Computed values

Crystal  Space group  System  Functional  Electron work function [eV]
(10-11) Ti2Au2C surface  No. 166  10.5 Å film  AM05  3.44